Computed values

With r2SCAN ΔSCF, we obtain for an In atom (neighbours O at 2.04, 2.07, 2.13 and 2.14 Å; nearest metal Ga at 3.05 Å; 2.18 Å from the defect) at an O vacancy (charge +2; the missing O was bonded to 1 In, 1 Ga and 1 Zn; nearest metals Ga at 1.8 Å, Zn at 1.8 Å, In at 2.2 Å, Zn at 2.8 Å and Zn at 3.3 Å) in underdense amorphous InGaZnO4 of density 5.53 g/cm³ (remark: not checked against measurements; a learned potential made the glass; without the cell's charged background, about 0.2 eV higher per unit of positive charge) a core-level In 3d binding-energy shift (relative to its element's mean in the defect-free film) of 0.70 eV.